{"compound": "Pt4Si3Ge5", "space_group": "P-43m", "method": "rMS-RPBEl", "volume [Å³ per atom]": 17}
{"compound": "Hg3Zn2Al", "space_group": "Cmmm", "method": "vdW-DF-C09", "remark": "doubtful: it relaxed to a cell whose proportions differ from the given one's by over 8%", "volume [Å³ per atom]": 18}
{"compound": "ZrAg2In", "space_group": "F-43m", "method": "SCAN", "volume [Å³ per atom]": 19}
{"compound": "CsAgC2", "space_group": "P42/mmc", "method": "PET-MAD-S 1.6 (machine-learned potential)", "volume [Å³ per atom]": 30}
{"compound": "ScGe2GaSeS4", "space_group": "Cm", "method": "DFT-r2SCAN", "volume [Å³ per atom]": 21}
{"compound": "Be2SnPbSb4", "space_group": "I-4", "method": "rev-vdW-DF2", "volume [Å³ per atom]": 29}
{"compound": "La4CdNiO4", "space_group": "Cmmm", "method": "DFT-HSE06", "volume [Å³ per atom]": 22}
{"compound": "ordered AuTe0.5S0.5", "space_group": "Cmc21", "method": "DFT-r2SCAN", "remark": "doubtful: it relaxed to a cell whose proportions differ from the given one's by over 8%", "volume [Å³ per atom]": 25}